Task: estimate the HSE06 on r2SCAN geometries result for an In atom (bonded to 6 O at 2.13 to 2.23 Å) (the lower in coupling of 2 such) in In2O3 in the amorphous phase (defect-free, quenched sample 6) (remark: such values missed their lab check, which had only other elements; a learned potential made the glass).
Answer: nuclear quadrupole interaction constant C_Q(¹¹⁵In) 153 MHz

Q: What does LAK on r2SCAN geometries give for an In atom (bonded to 6 O; 3.46 Å from the defect) at interstitial H (charge +1; as a hydroxyl; nearest metals Ga at 2.6 Å, In at 2.7 Å, In at 2.8 Å, In at 2.8 Å and Ga at 3.1 Å) in non-crystalline In-Ga oxide of metal composition In:Ga = 2:1 (remark: such values missed their lab check, which had only other elements; a learned potential made the glass)?
A: The nuclear quadrupole interaction constant C_Q(¹¹⁵In) is 300 MHz.

Q: What does r2SCAN give for an In atom (bonded to 6 O; to 5 O without the defect; 3.96 Å from the defect) at an O vacancy holding one H (charge +1; as H on metal; the missing O was bonded to 2 In and 2 Zn; nearest metals Zn at 2.2 Å, Zn at 2.3 Å, In at 2.3 Å, In at 2.6 Å and In at 3.0 Å) in amorphous In-Zn oxide (In:Zn = 2:1) (remark: such values missed their lab check, which had only other elements; a learned potential made the glass)?
A: The nuclear quadrupole interaction constant C_Q(¹¹⁵In) is 208 MHz and the asymmetry η_Q of the quadrupole coupling tensor is 0.72.

Q: What does HSE06 on r2SCAN geometries give for an In atom (neighbours O at 2.07, 2.17, 2.19 and 2.20 Å; H at 1.87 Å; nearest metal In at 3.04 Å; 1.87 Å from the defect) at interstitial H (charge -1; as H on metal; nearest metals In at 1.9 Å, In at 2.0 Å, Zn at 2.7 Å, In at 3.2 Å and In at 3.4 Å) in non-crystalline In-Zn oxide of metal composition In:Zn = 5:1 (remark: such values missed their lab check, which had only other elements; a learned potential made the glass; usually not the lowest form at this charge)?
A: The nuclear quadrupole interaction constant C_Q(¹¹⁵In) is 262 MHz and the asymmetry η_Q of the quadrupole coupling tensor is 0.69.